First-principles data

| Compound | Case | Method | Ag-N distance (center to ligand) [Å] |
|---|---|---|---|
| gaseous Ag(N2) | name: (dinitrogen)silver | ωB97X-D3(BJ) | 3.436 |